Ag2F5 (C2/c), (110) surface, 9.6 Å film by rev-vdW-DF2 -> electron work function 7.49 eV
(110) Cl$_6$Cs$_2$NaTi surface (Fm$\bar{3}$m, cubic), 7.3 Å thick film by LDA -> electron work function 3.81 eV
Ta3Cu2Al3 (P3m1), (11-20) surface, 10.9 Å film by HISS -> electron work function 4.42 eV
vanadium digermanide (VGe$_2$) (P6$_2$22, hexagonal), (11$\bar{2}$0)-oriented surface, 8.7 Å thick film by BEEF-vdW -> electron work function 4.45 eV
(11$\bar{2}$0) C$_2$SSeTi$_4$ surface (P$\bar{6}$m2, hexagonal), 6.4 Å thick film by PBEsol -> electron work function 3.96 eV
(001) C$_3$Nb$_2$Zr$_2$ surface (C2/m, monoclinic), 10.7 Å thick film by LDA -> electron work function 3.27 eV
(100) AsPU surface (P4/nmm, tetragonal), 9.5 Å thick film by MVS (remark: doubtful) -> electron work function 4.19 eV
AlIrRuTi, (110)-cut slab, ~11 Å thick, outermost Al replaced by Tl by r2SCAN -> electron work function 4.32 eV